[DFT (LDA)] CoMnB (Pnma, no. 62) (remark: not the ground state): density of states within about 0.4 eV of the Fermi level = 0.939 states/eV per atom, spin polarisation near the Fermi level = 17.95 %, largest spin moment on one atom = 1.516 μB
[DFT-r2SCAN] Mn4O5 (Cmcm, no. 63) (remark: not the ground state): density of states within about 0.4 eV of the Fermi level = 0.350 states/eV per atom, spin polarisation near the Fermi level = 94.22 %, largest spin moment on one atom = 4.119 μB
[DFT (LDA)] Au2O3I (R-3m, no. 166), at 12 GPa: density of states within about 0.4 eV of the Fermi level = 0.665 states/eV per atom
[DFT-r2SCAN] Cu2Ru4Ta3Ti3 (P-3m1, no. 164), +1.2% isotropic strain within the (0001) plane (remark: doubtful: the average over energy may be far from the value at the Fermi level itself, and can even change the other way): density of states within about 0.4 eV of the Fermi level = 0.526 states/eV per atom
[DFT-r2SCAN] orthorhombic PdSe2 (Pbca): density of states within about 0.4 eV of the Fermi level = 0.575 states/eV per atom
[PW91] RuNiAl2 (Cmmm): density of states within about 0.4 eV of the Fermi level = 0.287 states/eV per atom
[DFT-PBE] delta3-MoN, -3.6% isotropic strain within the (0001) plane: density of states within about 0.4 eV of the Fermi level = 0.464 states/eV per atom, energy relative to the unstrained cell = 53.74 meV/atom, mean in-plane stress, positive in tension = -24.36 GPa
[DFT-r2SCAN] Ga4Ag (Ccce, no. 68): density of states within about 0.4 eV of the Fermi level = 0.328 states/eV per atom
[revPBE] Ta3Zr2CrN6 (P3m1): density of states within about 0.4 eV of the Fermi level = 0.413 states/eV per atom, spin polarisation near the Fermi level = 13.38 %, largest spin moment on one atom = 2.217 μB
[PBE+D3(BJ)] TiSe2 (Pa-3, no. 205), at 2 GPa: density of states within about 0.4 eV of the Fermi level = 0.734 states/eV per atom, enthalpy relative to the octahedral (1T) structure = 287.2 meV/atom
[DFT (LDA)] NiFe2B3 (Cmcm, no. 63): density of states within about 0.4 eV of the Fermi level = 0.599 states/eV per atom, spin polarisation near the Fermi level = -27.45 %, largest spin moment on one atom = 0.838 μB
[r2SCAN+rVV10] V2TiWS8 (C2/m, no. 12): density of states within about 0.4 eV of the Fermi level = 0.524 states/eV per atom, spin polarisation near the Fermi level = 45.76 %, largest spin moment on one atom = 1.397 μB